Simulation summary

protonolysis reaction RuOF4(g) + HCOOH(g) → RuO(HCOO)F3(g) + HF(g) / ωB97X-D3(BJ) / molar reaction entropy ΔrS at T = 298 K and p = 1 bar -30.4 J/(mol K) / ΔZPE of reaction -5.6 kJ mol⁻¹
gas-phase reaction Hf(NCO)(OMe)3 → Hf(OMe)3 + NCO / PBE0-D3(BJ) (remark: not checked against measurements) / ΔS of reaction at T = 298 K and p = 1 bar 182 J/(mol K)
the gas-phase ligand exchange Ga(C2H5)3 + Al(CH3)3 → Ga(C2H5)2(CH3) + Al(C2H5)(CH3)2 / ωB97X-D3(BJ) / molar reaction entropy ΔrS at T = 298 K and p = 1 bar 21.9 J/(mol K)
the gas-phase reaction Si(OCH3)3(CH2CH2CH3) + SiH3NHSiH3 → Si(OCH3)2(N(SiH3)2)(CH2CH2CH3) + CH3OH, second reactant: a molecular model of an imide bridge; surface modeled: silicon nitride / ωB97X-D3(BJ) / molar reaction entropy ΔrS at T = 298 K and p = 1 bar -23.3 J/(mol K)
protonolysis reaction BCl3(g) + CH3SH(g) → BCl2SCH3(g) + HCl(g) / ωB97X-D3(BJ) / molar reaction entropy ΔrS at T = 298 K and p = 1 bar -11.1 J/(mol K) / ΔZPE of reaction -2.6 kJ mol⁻¹
the gas-phase reaction MoH2Cp2 + Si(OCH3)(OSiH3)3 → MoH(CH3O)Cp2 + SiH(OSiH3)3, second reactant: a molecular model of a methoxy group; surface modeled: silica / ωB97X-D3(BJ) / molar reaction entropy ΔrS at T = 298 K and p = 1 bar -20.7 J/(mol K) / ΔZPE of reaction 1.4 kJ mol⁻¹
the gas-phase reaction WCl5 + Si(OCH3)(OSiH3)3 → W(CH3O)Cl4 + SiCl(OSiH3)3, second reactant: a molecular model of a methoxy group; surface modeled: silica / ωB97X-D3(BJ) / molar reaction entropy ΔrS at T = 298 K and p = 1 bar 9.5 J/(mol K)
gas-phase protolysis Si(CH3)3(N(CH3)2) + CH3C(O)OH → Si(CH3)2(N(CH3)2)(OC(CH3)(O)) + CH4 / ωB97X-D3(BJ) / molar reaction entropy ΔrS at T = 298 K and p = 1 bar -35.5 J/(mol K) / ΔZPE of reaction -2.0 kJ mol⁻¹
gas-phase protolysis Co(Me-amd)2 + HCl → Co(Me-amd)Cl + HMe-amd, HMe-amd: N,N'-dimethylacetamidine, Me-amd: N,N'-dimethylacetamidinate / ωB97X-D3(BJ) / molar reaction entropy ΔrS at T = 298 K and p = 1 bar 49.3 J/(mol K) / ΔZPE of reaction 14.9 kJ mol⁻¹
ligand-exchange reaction Mo(CH2CHCH2)4(g) + SiH3N(CH3)2(g) → Mo(CH2CHCH2)3(N(CH3)2)(g) + SiH3CH2CHCH2(g) / ωB97X-D3(BJ) / molar reaction entropy ΔrS at T = 298 K and p = 1 bar 41.1 J/(mol K) / ΔZPE of reaction -8.0 kJ mol⁻¹
the gas-phase oxygen transfer IrCp + N2O → IrOCp + N2 / ωB97X-D3(BJ) / molar reaction entropy ΔrS at T = 298 K and p = 1 bar -39.9 J/(mol K) / ΔZPE of reaction 0.5 kJ mol⁻¹
the gas-phase abstraction Al(CH3CH(CH3)O)(CH3)2 + CF3 → Al(CH3CH(CH2)O)(CH3)2 + CHF3 / ωB97X-D3(BJ) / molar reaction entropy ΔrS at T = 298 K and p = 1 bar -4.6 J/(mol K) / ΔZPE of reaction -4.4 kJ mol⁻¹